Computed values

- Cr1 F3 Na1 [C2/c]: r2SCAN meta-GGA density ρ 3.35 g/cc, signed distance to the hull of all other phases (positive above) 97 meV/atom, cohesion energy 4.24 eV atom⁻¹
- Tm2Pd4SnSb [R-3m]: GGA-PBE density ρ 10.81 g/cc, signed distance to the hull of all other phases (positive above) 34 meV/atom, density of states at the Fermi level 0.43 per eV per atom
- LaCoGe [P4/nmm], no spin: GGA-PBE density ρ 7.20 g/cc, cohesion energy 4.92 eV atom⁻¹, density of states at the Fermi level 0.93 per eV per atom
- Cu2 O7 P2 [C2/m]: GGA-PBEsol density ρ 3.21 g/cc [measured: Cu2 O7 P2 (C2/c): density 4.15 g/cm³]
- Ge2 U1 [Cmmm]: r2SCAN meta-GGA density ρ 9.99 g/cc, signed distance to the hull of all other phases (positive above) -35 meV/atom, cohesion energy 4.81 eV atom⁻¹, density of states at the Fermi level 0.54 per eV per atom
- LiAlW2O8 [P2]: r2SCAN meta-GGA density ρ 7.17 g/cc, cohesion energy 6.21 eV atom⁻¹
- B4 Zr3 [Immm]: r2SCAN meta-GGA density ρ 6.20 g/cc, signed distance to the hull of all other phases (positive above) 38 meV/atom, cohesion energy 6.85 eV atom⁻¹, density of states at the Fermi level 0.41 per eV per atom
- At6 Fr2 Te1 [P6_3mc]: r²SCAN+rVV10 density ρ 7.04 g/cc, signed distance to the hull of all other phases (positive above) 17 meV/atom